cubic B$_3$Co$_{10}$Ga (Fm$\bar{3}$m), interstitial As (As$_{\mathrm{i}}$)
functional: DFT (r2SCAN)
binding energy for single-As insertion: 0.23 eV
relaxation volume of one As interstitial: 7.5 Å^3
As-induced change in net cell magnetic moment (one atom added): 0.72 Bohr magnetons

rhombohedral BiLuO$_2$ (R$\bar{3}$m), interstitial As (As$_{\mathrm{i}}$)
functional: DFT (r2SCAN)
binding energy for single-As insertion: -2.98 eV
relaxation volume of one As interstitial: 20.8 Å^3
As-induced change in net cell magnetic moment (one atom added): 0.00 Bohr magnetons

monoclinic Hg$_2$Te$_3$Zn (Cc), interstitial As (As$_{\mathrm{i}}$)
functional: r2SCAN+rVV10
binding energy for single-As insertion: -2.22 eV
As-induced change in net cell magnetic moment (one atom added): 0.00 Bohr magnetons

Cd2TeSe (P-4m2), interstitial As
functional: r2SCAN+rVV10
binding energy for single-As insertion: -2.14 eV
relaxation volume of one As interstitial: 30.6 Å^3
As-induced change in net cell magnetic moment (one atom added): 1 Bohr magnetons

rock-salt InAs (Fm-3m), interstitial As
functional: DFT (r2SCAN)
remark: with the framework broken
binding energy for single-As insertion: -0.82 eV

MgIn2GeN4 (I-42m), interstitial As
functional: DFT (r2SCAN)
remark: may include the filling of a band
binding energy for single-As insertion: -4.98 eV

hexagonal Mg$_5$Pr (P6/mmm), interstitial As (As$_{\mathrm{i}}$)
functional: DFT (r2SCAN)
remark: with the framework broken
binding energy for single-As insertion: 1.57 eV